Calculated properties

A (001)-oriented film of Cu2 Y3 Zn4 (≈8-Å-thick layer with the outermost Y substituted by La, indices in the ordered crystal's lattice basis) was studied in vdW-DF-cx, where its density of states within about 0.2 eV of the Fermi energy equals 1.021 states/eV per atom. Ru6 Sb1 Ti5(001) (space group #71) (19.6 Å thick film) was studied in r2SCAN+SOC, where its density of states within about 0.2 eV of the Fermi energy equals 0.493 states/eV per atom. Within r2SCAN+SOC, the (110) surface of HfZrAg2 (space group P4mm) (7.3 Å film) is found to have a density of states within about 0.2 eV of the Fermi energy of 0.838 states/eV per atom. Within BEEF-vdW, a (100)-oriented film of Rh8 V1 (parent-cubic {110} orientation, thickness of about 8 Å, with replacement of the outermost rhodium by cobalt) (remark: doubtful) is found to have a density of states within about 0.2 eV of the Fermi energy of 1.428 states/eV per atom, a spin polarization ratio near the Fermi energy of -36.59 % and a maximum local spin moment of 1.939 μ_B. Ga2 Ir1 Ru1 Sr1(100) (space group #119) (12.7 Å thick film) was studied in r2SCAN+SOC, where its density of states within about 0.2 eV of the Fermi energy equals 0.624 states/eV per atom. Au4 Mn1 Y1 (space group #123) was studied in DFT (r2SCAN), where its density of states within about 0.2 eV of the Fermi energy equals 0.307 states/eV per atom, its spin polarization ratio near the Fermi energy equals -9.72 % and its maximum local spin moment equals 4.335 μ_B. Cu4 Pd1 Pt5(101) (space group #123) (10.8 Å thick film) was studied in DFT-PBEsol (remark: doubtful), where its density of states within about 0.2 eV of the Fermi energy equals 1.171 states/eV per atom. Within hybrid DFT (HSE06), In1 La2 Pt2 (space group #127) (remark: doubtful) is found to have a density of states within about 0.2 eV of the Fermi energy of 0.362 states/eV per atom. Within BEEF-vdW, the (10-11) surface of hcp Ag (space group P63/mmc) (8.8 Å film) is found to have a density of states within about 0.2 eV of the Fermi energy of 0.288 states/eV per atom. The (11-20) surface of La2Pt3NiIn2 (space group P3m1) (4.6 Å film) was studied in hybrid DFT (HSE06), where its density of states within about 0.2 eV of the Fermi energy equals 0.407 states/eV per atom. Rh2 Sn4 Zn1 (space group #166) was studied in r2SCAN+D3(BJ)-ATM, where its density of states within about 0.2 eV of the Fermi energy equals 0.379 states/eV per atom. Al8 Au1(110) (space group #139) (12.0 Å thick film) was studied in hybrid DFT (HSE06) (remark: doubtful), where its density of states within about 0.2 eV of the Fermi energy equals 0.327 states/eV per atom. HfPdZn2 (space group F-43m) was studied in DFT-PBEsol, where its density of states within about 0.2 eV of the Fermi energy equals 0.397 states/eV per atom and its Fermi-surface average of v$_F$ equals 4.860 10⁵ m/s. Within hybrid DFT (HSE06), Ag1 Cu2 Zn3(110) (space group #123) (6.0 Å thick film) (remark: doubtful) is found to have a density of states within about 0.2 eV of the Fermi energy of 0.280 states/eV per atom. The (100) surface of Ta4Mo (space group I4/m) (10.9 Å film) was studied in DFT-PBEsol, where its density of states within about 0.2 eV of the Fermi energy equals 1.034 states/eV per atom. Within hybrid DFT (HSE06), the (10-10) surface of Zr2N (space group P-3m1) (8.5 Å film) is found to have a density of states within about 0.2 eV of the Fermi energy of 0.893 states/eV per atom.